{"formula": "Li2ClI", "sg": "P3m1, #156", "xc": "DFT-PBEsol", "formation energy [eV/atom]": -1.6}
{"formula": "ZrWN2", "sg": "Imm2, #44", "xc": "DFT-PBE", "density [g/cm³]": 11.20, "mean distance to the nearest neighbour [Å]": 2.199, "lattice constant a [Å]": 2.950, "lattice constant b [Å]": 5.841, "lattice constant c [Å]": 5.217, "mean distance from the Zr site to its 6 nearest neighbours [Å]": 2.272}
{"formula": "Co3Pd2Ni3", "sg": "Pm, #6", "case": "+1% (001) biaxial strain", "xc": "DFT-PBE", "net magnetic moment [μB/atom]": 1.0}
{"formula": "ZrTiSSe3", "sg": "P3m1", "case": "at 3 GPa", "xc": "DFT-PBE", "density of states within about 0.2 eV of the Fermi level [states/eV per atom]": 0.230}
{"formula": "Sr2LaRuO6", "sg": "R-3, #148", "case": "+3% (11-20) biaxial strain", "xc": "DFT-PBEsol", "remark": "doubtful: the gap is so narrow that the bands may be inverted", "mean electron effective mass [m_e]": 0.78}
{"formula": "rorisite (CaFCl)", "sg": "P4/nmm, #129", "xc": "DFT (LDA)", "remark": "doubtful", "hole mass (harmonic mean over directions) [m_e]": 5.646}
{"formula": "InGaP2", "sg": "P3m1, #156", "xc": "SevenNet-l3i5+D3(BJ) (machine-learned potential)", "formation energy [eV/atom]": -0.3}
{"formula": "GeSc4Te7", "sg": "P-3m1, #164", "xc": "r2SCAN+rVV10", "hole mass (harmonic mean over directions) [m_e]": 0.445, "shear modulus (Hill average) [GPa]": 20.51, "Young's modulus (Hill average) [GPa]": 50.71, "elastic constant C11 [GPa]": 79.14, "elastic constant C12 [GPa]": 19.49}
{"formula": "NaZnP", "sg": "P63mc, #186", "xc": "BLYP", "volume [Å³/atom]": 24}
{"formula": "lonsdaleite (C)", "sg": "P63/mmc, #194", "xc": "PW91", "remark": "doubtful: it includes the strain energy of another functional's geometry", "energy relative to the R-3m structure [meV/atom]": 151.2}
{"formula": "Rb4Cd2CS2", "sg": "P4/mmm", "xc": "DFT-PBE", "formation energy [eV/atom]": 0.1}
{"formula": "Ga3AlN4", "sg": "Cm, #8", "xc": "DFT-PBEsol", "hole mass (harmonic mean over directions) [m_e]": 0.490}